DFT results

Formula	Symmetry	Case	Functional	Remark	Result
amorphous InGaZnO4 (cooled at 270 K/ps)	-	O atom (bonded to 1 In, 2 Ga and 1 Zn; 3.15 Å from the defect) at interstitial H (charge -1; as H on metal; nearest metals Ga at 1.6 Å, Zn at 2.5 Å, Zn at 2.8 Å, Ga at 3.1 Å and Ga at 3.2 Å)	LAK on r²SCAN geometries	such values missed their lab check; a learned potential made the glass; usually not the lowest form at this charge; the sign means little, as η is near 1	C_Q(¹⁷O) -1.03 MHz
one platinum atom on an unsupported GaSe monolayer with one selenium vacancy on the upper side	-	at the lowest-energy site	r²SCAN+rVV10	-	μ_Pt (Hirshfeld) 0.00 Bohr magnetons; total magnetization 0 Bohr magnetons
amorphous SiO2 surface with an OH density of 4.1 nm⁻²	-	reaction O-[C5H13O2Si]* + MoCl5 → O-MoCl4* + [C5H13O2Si]Cl at a full inhibitor layer of trimethoxy(propyl)silane (bound by Si(nPr)(OMe)3 + H* → SiC5H13O2* + CH4O; 2.8 per nm²), 10 Pa gas pressure, 1.45 nm² cell	transition-state theory on r²SCAN+rVV10	not checked against measurements; an unconfirmed saddle; one patch of a glass that a learned potential made; the separated products may be too high; the slab has a lower form; with estimated vibrations	log10(net TOF / s⁻¹) at 250 °C, without competing reactions -18.3; log10(net TOF / s⁻¹) at 400 °C, without competing reactions -14.4; log10(net TOF / s⁻¹) at 550 °C, without competing reactions -11.8
β-silicon carbide	-	Au(Si), charge q = 0, 2S = 3, n_def = 1×10²⁰ cm⁻³	r²SCAN + T-matrix and Boltzmann transport	this method missed its lab check; leaves out scattering by the defect's spin or reorientation	phonon thermal conductivity at 300 K with mean free paths limited to 20 nm by boundary scattering 30.3 W/(m·K); phonon thermal conductivity at 300 K with mean free paths limited to 100 nm by boundary scattering 68.1 W/(m·K); phonon thermal conductivity at 300 K with mean free paths limited to 1000 nm by boundary scattering 108 W/(m·K)
HCOOH* + O* → HCOO* + OH* step on the (10-11) surface of Ru	-	-	harmonic transition-state theory on RPBE//rev-vdW-DF2	-	log10(k_f/s⁻¹) at 200 °C, per site at unit coverages 13.0; log10(k_f/s⁻¹) at 300 °C, per site at unit coverages 13.1; log10(k_f/s⁻¹) at 400 °C, per site at unit coverages 13.1; log10 of the reverse reaction rate per site in s⁻¹ at unit coverages and 300 °C 5.7
the gas-phase ion-pair formation e⁻ + TaO(OMe)3 → Ta(OMe)3⁺ + O⁻ + e⁻	-	-	r²SCAN-D4//ωB97X-D3(BJ)	not checked against measurements	E_th (thermochemical, 0 K) 12.18 eV
In-Ga-Zn oxide (amorphous, 2:1:1 metal atomic ratio)	-	Ga atom (bonded to 4 O; 3.90 Å from the defect) at an O vacancy holding one H (charge -1; as H on metal; the missing O was bonded to 1 In, 1 Ga and 1 Zn; nearest metals Zn at 1.9 Å, In at 2.2 Å, Ga at 2.4 Å, Ga at 3.0 Å and Ga at 3.4 Å)	r2SCAN	such values missed their lab check; a learned potential made the glass; metals trap two of the electrons, and in HSE06 such forms are almost never as stable as charge +1; includes a lasting rearrangement of the glass	⁷¹Ga quadrupolar coupling constant C_Q 22.0 MHz; η (EFG) 0.83
star-C4 adsorbed on Al-terminated Al3Ti(110)	-	star-C4: three bare carbon atoms around a fourth	rev-vdW-DF2	this method missed its lab check	ΔE_form (ref. CH4(g) and H2(g)) 7.20 eV
the gas-phase dissociation GeS2 → GeS + S	-	-	PBE0-D3(BJ)//ωB97X-D3(BJ)	not checked against measurements	ΔE_diss(0 K) 2.80 eV
TiN (titanium nitride)	Fm-3m	randomly distributed substitutional H on N sites, 5.8 defects per 100 lattice sites, i.e. 12% of the N sublattice	PBEsol	-	smallest nearest-neighbour separation between hydrogen atoms 2.90 Å; minimum H–N nearest-neighbor distance 2.90 Å; minimum H–Ti nearest-neighbor distance 2.01 Å; smallest nearest-neighbour separation between nitrogen atoms 2.94 Å; minimum N–Ti nearest-neighbor distance 2.01 Å; smallest nearest-neighbour separation between titanium atoms 2.83 Å
HfZrO4	P-1	Ti on Zr's site, an ordered alloy	HSE06	this charge state isn't settled	r_min(Ti–O), charge state q = -2 2.14 Å; off-center distance of the Ti dopant, charge state -2 0.07 Å
polar orthorhombic (Pca21) Hf0.5Zr0.5O2 with Ce on 12.5% of the cation sites	-	(001) film at +2% biaxial strain, one quasi-random Hf14Zr14Ce4O64 cell	r²SCAN+rVV10	-	mean Born effective charge on Ce atoms 5.50 e; mean Born effective charge on Hf atoms 5.31 e; mean Born effective charge on Zr atoms 5.38 e; mean Born effective charge on O atoms -2.68 e
isolated neutral Ne–Te atom pair	-	lowest-energy state found, separate α and β spatial orbitals	scalar-relativistic r²SCAN	-	expectation value of the total spin-squared operator S² at r = 1.8 Å 0.00; expectation value of the total spin-squared operator S² at r = 2 Å 0.00; expectation value of the total spin-squared operator S² at r = 2.2 Å 2.01; expectation value of the total spin-squared operator S² at r = 2.4 Å 2.01; expectation value of the total spin-squared operator S² at r = 2.6 Å 2.01; expectation value of the total spin-squared operator S² at r = 2.8 Å 2.01
atomic F on F-precovered Mo(110) (3.6 F/nm²)	-	1.12 nm² of surface per periodic cell	optB88-vdW//rev-vdW-DF2	the same calculation in rev-vdW-DF2 missed its lab check on clean surfaces	surface binding energy of the adsorbate, E_b (negative if bound) -5.28 eV; adsorption energy difference from the bare surface (positive if weaker) -0.10 eV
isolated neutral He–La atom pair	-	lowest-energy state found, with respect to the isolated atoms	scalar-relativistic r²SCAN	not checked against measurements; r2SCAN's free La atom has a configuration that isn't the lowest in CCSD(T)	V(r = 0.6 Å) 167.0 eV; V(r = 0.7 Å) 102.8 eV; V(r = 0.8 Å) 65.07 eV; V(r = 0.9 Å) 42.61 eV; V(r = 1 Å) 28.80 eV; V(r = 1.1 Å) 19.91 eV
gaseous SiHEt3	-	name: triethylsilane	binary-encounter-Bethe (BEB) theory on Hartree-Fock orbitals with an ωB97M-V threshold	not checked against measurements	70 eV total electron ionisation (EI) cross-section 20.4 Å²; 100 eV total electron ionisation (EI) cross-section 19.7 Å²; 200 eV total electron ionisation (EI) cross-section 15.3 Å²; 500 eV total electron ionisation (EI) cross-section 8.85 Å²; 1000 eV total electron ionisation (EI) cross-section 5.33 Å²
TS for the homogeneous vapor-phase exchange of ligands that converts SiH(CH3)3 and Si2H6 into SiH2(CH3)2 and CH3SiH2SiH3	-	on the singlet surface	ωB97X-D3(BJ)	-	imaginary frequency magnitude 455 cm-1; r(Si–Si) for the extra bond between the two reactant fragments 2.59 Å; Mayer bond order of the additional Si–Si bond between the two reactants 0.33; q_Hirshfeld (first reactant fragment) 0.12 e
NiAl	Pm-3m	dissolved Mo, rich limits set by the pure elements or spontaneous vacancies, ignoring other compounds	PBEsol on r²SCAN geometries	the same calculation in r2SCAN missed its lab check	equilibrium activation energy for diffusion by the Al vacancy mechanism, relative to its most stable site (Ni-rich limit) 2.87 eV; equilibrium activation energy Q for diffusion via Al vacancies in the Al-rich limit, measured from its lowest-energy site 5.20 eV
zinc blende GaN with Ca on 12.5% of the cation sites and Hf on 12.5% of the cation sites	-	stress-free, one quasi-random Ga36Ca6Hf6N48 cell	HSE06 on r²SCAN+rVV10 geometries	this method missed its lab check	computed electronic band gap (counting any defect levels) 2.5 eV
amorphous indium-zinc oxide (5:1 In:Zn)	-	O atom (bonded to 3 In; 3.16 Å from the defect) at an O vacancy (charge 0; the missing O was bonded to 3 In; nearest metals In at 1.9 Å, In at 2.5 Å, In at 2.5 Å, In at 3.1 Å and In at 3.3 Å)	LAK on r²SCAN geometries	such values missed their lab check; a learned potential made the glass; it may ionize in a larger cell	C_Q(¹⁷O) 3.68 MHz
Si (silicon)	-	(Au(Si)–Al(Si)) defect complex, charge -1, spin 1/2, about Cs symmetry, nucleus: Si with 3 Si at 2.32 to 2.36 Å and 1 Au at 2.36 Å, 4.11 Å from the atom with the most spin	PBEsol on HSE06 geometries	rough, as it's sensitive to the k-mesh; the isotropic part lacks core polarization	isotropic part of the ²⁹Si hyperfine tensor 12.0 MHz; anisotropic ²⁹Si hyperfine constant b (A∥ = a + 2b) 0.83 MHz
monoclinic HfO2	P21/c	Ag on Hf's site, net spin 0 μB at charge -1 and 1 μB at charge -2	HISS	such values missed their lab check	vertical transition energy for radiative electron capture, initial charge state -1 2.71 eV; vertical electron photoionization energy of the defect in charge state -2 5.45 eV
loss of one F atom from adsorbed SiH2F2 to the W(110) surface, leaving SiH2F* and F*	-	-	r²SCAN+rVV10//rev-vdW-DF2	the same calculation in rev-vdW-DF2 missed its lab check; it probably has a faster way to split	activation energy from the adsorbed reactant 0.42 eV; transition-state energy referenced to the vapour-phase reactant -2.29 eV
the reaction CH2NH2* → CHNH2* + H* on Si-terminated tetragonal MoSi2(112)	-	-	rev-vdW-DF2	not checked against measurements; the surface itself rearranges	energy of reaction with all species adsorbed separately 0.31 eV
alpha-Al2O3	R-3c	Pd on Al's site, in its lowest form at each charge	r2SCAN	not checked against measurements	min eig(P_ij), elastic dipole tensor, q = +1, E_F − E_VBM = 0 (positive for expansion) 6.6 eV; middle eigenvalue of the elastic dipole tensor, charge state +1, E_F at the valence band maximum (positive for lattice expansion) 6.6 eV; largest eigenvalue of the defect force-dipole tensor at charge +1, with the Fermi level at the valence band edge (positive when the defect expands the lattice) 13.8 eV
bare Ir(111) slab	-	Si atom (in H3NSi3; bonded to H and N, and to 2 Ir of the surface; one of 2 alike) of reacted trisilylamine (split into H3NSi3 (on Ir) and 6 × H (on Ir)), at a coverage of 0.98/nm²	RPBE ΔSCF on r²SCAN+rVV10 geometries	its lab check passed, but had no case like this; other products may be lower	E_B(Si 2p3/2) (E_F = 0, calibrated to one experimental line) 100.20 eV
gas-phase reaction Al(CH2CHCH2)(CH3)2 → Al(CH3) + CH3CH2CHCH2	-	-	PBE0-D3(BJ)	the same calculation in ωB97M-V missed its lab check on main-group barriers	enthalpy of activation at 298 K for a single step 233.9 kJ/mol; entropy change on activation at 298 K and 1 bar, one step -28 J/(mol K)
α-gallium oxide	R-3c	K(i)	r²SCAN with HSE06 band edges	a lower state may be missing	highest stable defect charge state 1 e; lowest value of q among the stable charge states 0.00 e
zinc-blende Si0.5Ge0.5	-	(V(Si)–V(Ge)) defect complex, an ordered alloy, charge -3, spin 1/2, about C1 symmetry, nucleus: Ge with 3 Si at 2.43 to 2.45 Å, 3.3 Å from the atom with the most spin	DD-PBE0 on HSE06 geometries	sensitive to the k-mesh; rough, as it's sensitive to the k-mesh; the isotropic part lacks core polarization	⁷³Ge Fermi contact hyperfine interaction -17.9 MHz; b(⁷³Ge) (hyperfine tensor with A∥ = a + 2b) -0.45 MHz
reaction SiN* → N* + Si* on Ru/Si-terminated CsCl-type RuSi(110)	-	-	harmonic transition-state theory on r²SCAN+rVV10//rev-vdW-DF2	the same calculation in rev-vdW-DF2 missed its lab check on barriers; the saddle has no imaginary mode on a rigid slab	log10 of the rate constant of the forward reaction in s⁻¹ at 200 °C -0.8; log10 of the rate constant of the forward reaction in s⁻¹ at 300 °C 1.6; log10 of the rate constant of the forward reaction in s⁻¹ at 400 °C 3.2; log10 of the reverse reaction rate per site in s⁻¹ at unit coverages and 300 °C 7.7
the gas-phase dissociative electron attachment e⁻ + AlCl3(SMe2) → AlCl2(SMe2) + Cl⁻	-	-	CCSD(T)//ωB97X-D3(BJ)	not checked against measurements	E_th (thermochemical, 0 K) 1.74 eV
gaseous Ir(acac)(C4H6)	-	name: (acetylacetonato)(butadiene)iridium	ωB97X-D3(BJ)	-	central atom–ligand distance d(Ir–O) 2.048 Å; center-to-ligand d_min(Ir–C) 2.072 Å; longest Ir–C distance from the central atom to a ligand 2.100 Å; C4H6-Ir-O angle 136 degrees; θ_O-Ir-O 88 °